Calculated properties

formula & space group & case & experiment & theory & remark & result \\
\hline
rutile TiO2 & P42/mnm & +0.5% biaxial strain in the (001) plane & - & DFT (PBEsol) & doubtful & lowest optical phonon at the zone centre (negative if imaginary) 67.40 cm⁻¹ \\
Fe3Pt3Pd2Ni4 & Pmm2 & - & - & PET-OMat-S (machine-learned potential) & - & lowest optical phonon at the zone centre (negative if imaginary) 72.57 cm⁻¹ \\
Ga$_2$TeSe & Cm & - & - & PET-OMat-S+D3(BJ) (machine-learned potential) & - & lowest optical phonon at the zone centre (negative if imaginary) 43.86 cm⁻¹ \\
VTi$_2$C$_2$N & P$\bar{3}$m1 & - & - & PET-OMAD-S (machine-learned potential) & - & lowest optical phonon at the zone centre (negative if imaginary) 197.5 cm⁻¹ \\
Au3Ga & Pm-3m & - & - & DFT-LDA & - & lowest optical phonon at the zone centre (negative if imaginary) 58.36 cm⁻¹ \\
Co$_3$Au$_5$ & P4mm & - & - & PET-OMat-S (machine-learned potential) & - & lowest optical phonon at the zone centre (negative if imaginary) 27.88 cm⁻¹ \\
CaZnSeTe & R3m & - & - & DFT (PBEsol) & - & lowest optical phonon at the zone centre (negative if imaginary) 33.01 cm⁻¹; mean electronic relative permittivity 6.235; long-wavelength refractive index (mean over directions) 2.497 \\
antifluorite Be$_2$C & - & uniaxial strain ∥ [110]: +1.5% & unstrained Be2C (Fm-3m): refractive index = 2.635 & DFT (PBEsol) & - & lowest optical phonon at the zone centre (negative if imaginary) 606.6 cm⁻¹; mean electronic relative permittivity 7.041; long-wavelength refractive index (mean over directions) 2.653 \\
HfTeO$_4$ & Cmmm & - & - & DFT (PBE) & - & lowest optical phonon at the zone centre (negative if imaginary) -234.1 cm⁻¹; mean electronic relative permittivity 6.577; long-wavelength refractive index (mean over directions) 2.564 \\
Bi$_2$S$_3$ & - & nanosheet & - & DFT (PBEsol) & - & lowest optical phonon at the zone centre (negative if imaginary) 33.73 cm⁻¹ \\
In2AsBi & P-4m2 & - & - & PET-MAD-S 1.6 (machine-learned potential) & - & lowest optical phonon at the zone centre (negative if imaginary) 25.86 cm⁻¹ \\
WTiCSi & R3m & - & - & PET-OMAD-S (machine-learned potential) & - & lowest optical phonon at the zone centre (negative if imaginary) 139.1 cm⁻¹ \\
WGe$_2$ & I4/mmm & - & - & PET-MAD-S 1.6 (machine-learned potential) & - & lowest optical phonon at the zone centre (negative if imaginary) 168.1 cm⁻¹ \\
SnSi3O8 & C2/m & +2% biaxial strain in the (010) plane, other dimensions held & - & DFT (PBEsol) & - & lowest optical phonon at the zone centre (negative if imaginary) 134.8 cm⁻¹; mean electronic relative permittivity 3.827; long-wavelength refractive index (mean over directions) 1.956 \\
WMoS$_2$Se$_2$ & P3m1 & +4.5% (0001) biaxial strain, out-of-plane dimension fixed & - & PBE+D3(BJ) & - & lowest optical phonon at the zone centre (negative if imaginary) 24.68 cm⁻¹ \\
beta-GaN & - & (001) biaxial strain, ε = +2% & unstrained GaN (zincblende, F-43m): electronic permittivity = 5.3 (300 K) & DFT (PBEsol) & - & lowest optical phonon at the zone centre (negative if imaginary) 514.4 cm⁻¹; mean electronic relative permittivity 6.143 \\
TaWRh$_3$Cu & R3m & - & - & MACE-MPA-0 (machine-learned potential) & - & lowest optical phonon at the zone centre (negative if imaginary) -91.23 cm⁻¹ \\
SrHfO3 & R3m & on the lattice of SrTiO3 & - & DFT (PBEsol) & - & lowest optical phonon at the zone centre (negative if imaginary) -111.7 cm⁻¹; mean electronic relative permittivity 4.471; long-wavelength refractive index (mean over directions) 2.115; birefringence (extraordinary less ordinary index) -0.004 \\
SnC & P6$_3$mc & - & - & DFT (PBE) & - & lowest optical phonon at the zone centre (negative if imaginary) 75.36 cm⁻¹ \\
WMo$_3$S$_8$ & Pmm2 & - & - & PET-OMat-S+D3(BJ) (machine-learned potential) & - & lowest optical phonon at the zone centre (negative if imaginary) 26.25 cm⁻¹ \\
InAlO$_3$ & R$\bar{3}$c & - & - & PBE+D3(BJ) & - & lowest optical phonon at the zone centre (negative if imaginary) -115.0 cm⁻¹ \\
MgZnO$_2$ & Pmc2$_1$ & uniaxial strain ∥ [100]: +1.6% & - & DFT (PBEsol) & - & lowest optical phonon at the zone centre (negative if imaginary) 99.85 cm⁻¹ \\
ZnCr$_2$O$_4$ & Fd$\bar{3}$m & (001) biaxial strain, ε = +1.2% & - & rigid-ion Morse (force field) & not the ground state & lowest optical phonon at the zone centre (negative if imaginary) 153.1 cm⁻¹ \\
Zn$_5$HgS$_6$ & P3m1 & - & - & Stillinger-Weber (force field) & - & lowest optical phonon at the zone centre (negative if imaginary) 32.79 cm⁻¹ \\
InAuSb2 & P3m1 & - & - & DFT (PBEsol) & - & lowest optical phonon at the zone centre (negative if imaginary) 24.64 cm⁻¹ \\
TiTaAl2 & P2/m & - & - & PET-OMat-S (machine-learned potential) & - & lowest optical phonon at the zone centre (negative if imaginary) 109.9 cm⁻¹ \\
HfZr$_3$Si$_4$ & Pmmm & - & - & PET-OMAD-S (machine-learned potential) & - & lowest optical phonon at the zone centre (negative if imaginary) -59.10 cm⁻¹ \\
anti-CdCl2-type Cs2O & R-3m & +1.2% biaxial strain in the (0001) plane & - & DFT (PBEsol) & - & lowest optical phonon at the zone centre (negative if imaginary) 49.45 cm⁻¹; mean electronic relative permittivity 4.542; long-wavelength refractive index (mean over directions) 2.131 \\
CaMg$_2$Bi$_2$ & P$\bar{3}$m1 & uniaxial strain ∥ [0001]: +1.5% & - & PET-MAD-S 1.6 (machine-learned potential) & - & lowest optical phonon at the zone centre (negative if imaginary) 57.14 cm⁻¹ \\
cubic perovskite BaMoO3 & Pm-3m & +3% biaxial strain in the (110) plane, other dimensions held & - & DFT (PBEsol) & - & lowest optical phonon at the zone centre (negative if imaginary) 108.3 cm⁻¹ \\
KErH$_2$ & P$\bar{3}$m1 & - & - & DFT (PBEsol) & - & lowest optical phonon at the zone centre (negative if imaginary) -42.03 cm⁻¹ \\
InGa$_3$N$_4$ & P3m1 & - & - & DFT (PBEsol) & - & lowest optical phonon at the zone centre (negative if imaginary) 75.86 cm⁻¹ \\